Formula; Symmetry; Case; Functional; Remark; Result
CaMn2NAs; Cmcm; neutral Mn-on-As antisite, 30-atom cell, from the pure elements; SevenNet-l3i5 (machine-learned potential); doubtful; ΔE_f 1.94 eV
rubidium scandium mercury bromide RbScHgBr6; P312; neutral Br vacancy, 27-atom supercell, referenced to the pure elements; PET-OMat-S (machine-learned potential); -; ΔE_f 1.86 eV
magnesium tin sulfide MgSnS2; Pmmm; -; r²SCAN; -; electronic DOS in a window of about ±0.4 eV centered on the Fermi energy 0.048 states/eV per atom
InSTe(010) surface; Cmcm; 13.8 Å thick layer; HSE; -; E_vac − E_F 6.33 eV
gallium aluminum nitride Ga2Al5N7; Imm2; O dopant on a N site (site 2 of 4), x_O = 7.14%; GGA-PBEsol; doubtful; "total spin magnetic moment of the cell 0.490 Bohr magnetons; largest single-site spin moment (m_max) 0.010 Bohr magnetons"
lanthanum palladium gallium germanide LaPd2GaGe; P4/nmm; neutral Pd vacancy (5-fold site), supercell size: 30 atoms; r²SCAN; -; "average displacement of first-nearest-neighbor atoms away from the defect site -0.160 Å; largest host-atom relaxation distance 0.229 Å"
ordered Ta0.5Nb0.5As0.5P0.5(010) surface; Cm; 8.4 Å thick layer; GGA-PBEsol; -; calculated band gap 0.00 eV
rutile-type O2Si; -; vanadium dopant on a Si site, 1 of 16 replaced; r²SCAN+D3(BJ); -; "total spin magnetic moment of the cell 1 Bohr magnetons; largest single-site spin moment (m_max) 0.863 Bohr magnetons"